First-principles data

bare amorphous HfO2, MoO2Cl2 adsorbed on a full inhibitor layer of aniline (bound by aniline → C6H6N* + H*; 1.7 per nm²), 1.19 nm² cell by transition-state theory on r2SCAN+rVV10 (remark: not checked against measurements; one patch of a glass that a learned potential made; with estimated vibrations) -> Arrhenius parameter E_a of molecular desorption at 400 °C 1.49 eV, log10 of the prefactor of molecular desorption in s⁻¹ at 400 °C 17.0, log10 of the rate constant for non-dissociative desorption in s⁻¹ at 250 °C 2.6, log10 of the rate constant for non-dissociative desorption in s⁻¹ at 400 °C 5.9, log10 of the rate constant for non-dissociative desorption in s⁻¹ at 550 °C 7.9